Computed values

With HSE06 on r2SCAN geometries, we obtain for a Ga atom (bonded to 5 O at 1.85 to 2.04 Å) in a-InGaO (In:Ga = 1:2) (defect-free, quenched sample 7) (remark: such values missed their lab check; a learned potential made the glass) a quadrupole coupling C_Q of ⁷¹Ga of -11.1 MHz.